Task: estimate the PET-OMAD-S+D3(BJ) (machine-learned potential) result for a neutral vacancy on the sulfur sublattice (V_S) (site 8 of 10) in ordered W0.8Mo0.2S2 [No. 160] (45-site supercell, all Δμ = 0 relative to the elemental phases).
Answer: E_f 3.6 eV

Q: What does PBEsol give for a neutral S interstitial in CdZn5S6 [R3] (24-atom cell, from the pure elements)?
A: The E_f is 1.7 eV.

Q: What does PBEsol give for V substituting for Te in Fr4TeO5 [I4] (1 in 4) (remark: doubtful: the cell isn't fully relaxed)?
A: The total magnetic moment per cell is 1 μB and the largest local spin magnetic moment μ_spin is 0.243 μB.

Task: estimate the HSE06 result for phosphorus substituting for oxygen (P_O) (2-fold site) in Ba3As2O8 [No. 166] (1 out of 16).
Answer: calculated width of the largest electronic gap close to EF 2.171 eV, calculated HOMO-LUMO energy gap ΔEHL 1.291 eV and total magnetic moment per cell 1 μB